Computed values

| formula | system | functional | remark | result |
|---|---|---|---|---|
| hydroxylated monoclinic HfO2(-111), with 2.3 terminal OH, 2.3 bridging OH and 2.3 H2O per nm² | surface Hf atom (bonded to 6 O, and to N of the adsorbate; 2.0 Å below the adsorbate-free surface's top heavy atom) beside intact adsorbed aniline, coverage 0.76 per nm² | r2SCAN on r2SCAN+rVV10 geometries | - | Hf Bader charge (ground state) 2.65 e; final-state partial charge on Hf from Bader analysis, including the charge of the core hole 2.78 e |
| second transition state in the aqueous cleavage of the B-N bond of B(NH2)(OH)-NHB(NH2)2 (a cluster model of boron nitride) by water | 3 further explicit waters, in pure water, associative path; at this point: 3 H transfers | ωB97M-V/SMD//B3LYP-D4 | - | bond order (Wiberg) of the B–N linkage to the departing fragment 0.88; IAO atomic charge at the B centre 0.81 e; leaving N atom charge (IAO) -0.87 e |
| non-crystalline In–Ga–Zn oxide with [In]:[Ga]:[Zn] = 5:1:3 | O atom (bonded to 3 In and 1 Zn; 2.44 Å from the defect) at an O vacancy (charge +2; the missing O was bonded to 2 In and 2 Zn; nearest metals In at 2.1 Å, Zn at 2.2 Å, In at 2.6 Å, Zn at 2.8 Å and In at 3.4 Å) | HSE06 on r2SCAN geometries | such values missed their lab check; a learned potential made the glass | oxygen-17 quadrupolar coupling C_Q 4.61 MHz |
| clean (110) surface of tungsten | band of the rock of CH3 bonded to C (4 modes per cell) at the reacting site after the step Ru(dmbd)(CO)3 → Ru(dmbd)(CO)2* + CO* (dmbd = 2,3-dimethylbutadiene), in-plane cell area of 1.1 nm² | DFT-PBEsol | such values missed their lab check in r2SCAN+rVV10; the product may have lower forms | harmonic vibrational frequency (intensity-weighted average) 978 1/cm |
| hexagonal GaN (P63mc) with B substituting for 6.25% of the Ga atoms (2.7×10²¹ cm⁻³) | neutral dopants on a regular lattice, r2SCAN cell of the dopant-free crystal, SOC off | HSE06 on r2SCAN geometries | this method missed its lab check | calculated doped-minus-undoped band gap difference using the host-like band edges -0.163 eV |
| first intermediate of aqueous H₂O₂-driven oxidation of the Si-Sn bond of SiF₃-SnH₃, a SiGeSn cluster model | 3 further explicit waters, etchant at 1 mol/L, multistep oxidation; at this point: adduct | ωB97M-V/SMD//B3LYP-D4 | - | bond order (Wiberg) of the Si–Sn linkage to the departing fragment 0.83; IAO atomic charge at the Si centre 1.62 e; leaving Sn atom charge (IAO) 0.39 e; new-bond Si–O Wiberg index 0.52 |
| amorphous oxide of In and Zn in the atomic ratio 1:5 | O atom (bonded to 1 In and 3 Zn; 3.64 Å from the defect) at an O vacancy (charge 0; the missing O was bonded to 1 In and 3 Zn; nearest metals Zn at 1.5 Å, Zn at 2.0 Å, Zn at 2.4 Å, In at 2.5 Å and Zn at 3.1 Å) | DFT (r2SCAN) | such values missed their lab check; a learned potential made the glass | oxygen-17 quadrupolar coupling C_Q -2.69 MHz; quadrupolar asymmetry 0.29 |
| borophosphosilicate glass (Si₂₈B₆P₄O₇₅, B:P:Si = 3:2:14) | reaction Si-O + H2S → Si-SH + H-O of one molecule with one Si-O bond, at a typical Si–O–Si linkage of 150°, breaking bond 1.61 Å, target Si bonded to 4 O, leaving O to 2 Si | PBE0-D3(BJ) on r2SCAN+rVV10 geometries | the glass is a bond-switching model | calculated Γ-point band gap of the cell before the molecule is introduced 7.63 eV; calculated Eg(Γ) of the cell in the reactant complex 6.43 eV; calculated zone-centre energy gap of the cell at the reaction's saddle point 6.67 eV; calculated cell bandgap at the Γ point after the reaction 7.12 eV |
| reaction SiH₃CH₃* → CH₃* + SiH₃* on Si-terminated Mo₃Si(110) precovered with 3.0 CO per nm² | in-plane cell area 1.35 nm² | rev-vdW-DF2 | - | dTS(C-Si), breaking bond 2.25 Å; abs(ν_imag) at the TS, rigid slab 282 1/cm; net atomic Bader charges summed over the adsorbate in the transition state -0.55 e; ZPE difference between transition state and initial state -0.05 eV |
| migration of copper in the plane of the coincidence interface between Al(111) and the N-terminated (111) face of TiN | 13:12 surface unit cells, twist angle 16.1°, in-plane strain in TiN of -1.7% and -1.7% | DFT-PBEsol | the same calculation in r2SCAN missed its lab check; an idealized interface; the clean interface may be only metastable | energy of substitutional Cu above the most favourable Cu configuration there 0.00 eV; energy difference between the substitutional Cu–vacancy pair on Al sites and the most stable state of Cu there 0.67 eV; ΔE of the Cu interstitial or interstitialcy vs. the most stable Cu configuration there 0.75 eV |
| gaseous AsH(OH) | name: hydrido(hydroxo)arsenic | binary-encounter-Bethe (BEB) theory on G0W0 levels//ωB97X-D3(BJ) | this method missed its lab check | maximum total electron-impact ionization cross section 6.40 Å² |
| t-Hf₀.₅Zr₀.₅O₂ (101) slab in vacuum (P42/nmc, 5 cation layers) | indices based on a 3.6 × 3.6 × 5.2 Å unit cell, layered Hf/Zr ordering, 3 adsorbed NH₃ per face, 45 Å² surface cell | one-shot HSE06 on r2SCAN+rVV10 orbitals and geometries | not checked against measurements; the bare film is only metastable; it may have no barrier to the lower form; sensitive to the arrangement of H; only metastable | shift in bulk-based ionization potential from the bare-slab value (averaged over both surfaces) -2.45 eV |
| aqueous-phase Si–O bond scission by H₃PO₄ + H₃O⁺ in the SiO₂ model cluster Si(OSiH₃)(OH)₂-OH | microsolvated by 3 additional H2O, c(preassociated etchant) = 1 mol/L, associative path | r2SCAN-D4/SMD//B3LYP-D4 | this method missed its lab check; the change with temperature is unreliable | per-bond log10 TST rate (rate in s⁻¹) for 1 M preassociated etchant at T = 80 °C 1.3; per-bond log10 TST rate (rate in s⁻¹) for 1 M preassociated etchant at T = 160 °C 1.5 |
| Langmuir–Hinshelwood step IrCl(CO)₃* + Al* → Ir(CO)₃* + AlCl* on the (111) surface of Ir precovered with 11.6 Al per nm² | in-plane cell area 1.03 nm² | rev-vdW-DF2 | this method missed its lab check on clean surfaces' barriers; the surface itself rearranges; an adsorbed state may be short-lived; it may split as it lands; the layer rearranges into a higher form than its reference, and a lower one may exist; the barrier may be too high, as the path starts above the reactants' lowest state; the search may have missed a lower arrangement of the layer; the path may rise further; only an estimate, as no saddle converged | E_act vs. separately adsorbed reactants 1.51 eV |
| vacancy-mediated diffusion of substitutional Cu paired with a vacancy on the Rh sublattice along the Σ3 (112)[1-10] symmetric tilt boundary of CsCl-type RhAl | - | DFT (r2SCAN) | not checked against measurements | migration energy barrier in the [1-10] direction 3.50 eV |
| Al(C₂H₅)(CH₃O)* → Al(C₂H₅)* + CH₃O* on D0₂₃ ZrAl₃(110) (Al-terminated) | - | rev-vdW-DF2 | - | dTS(Al-O), breaking bond 2.08 Å; abs(ν_imag) at the TS, rigid slab 71 1/cm; net atomic Bader charges summed over the adsorbate in the transition state -0.71 e; ZPE difference between transition state and initial state -0.01 eV |